First-principles data

amorphous Ga-Zn oxide (Ga:Zn = 1:1), H atom (neighbours Zn at 1.68 Å (which has 3 O), Zn at 1.75 Å (3 O); nearest O at 2.79 and 2.90 Å) at an O vacancy holding one H (charge +1; as H on metal; the missing O was bonded to 2 Ga and 2 Zn; nearest metals Zn at 1.6 Å, Zn at 1.9 Å, Ga at 3.1 Å, Zn at 3.1 Å and Ga at 3.2 Å)
functional: HSE06 on r²SCAN geometries
remark: such values missed their lab check, which had only other elements; a learned potential made the glass; includes a lasting rearrangement of the glass
quadrupole coupling C_Q of ²H: 0.056 MHz
field-gradient asymmetry η: 0.49